Computed values

## MoV2S6 [R-3], +0.8% uniaxial strain along [11-20]
DFT-LDA results
average volume per atom: 16.0 Å3/atom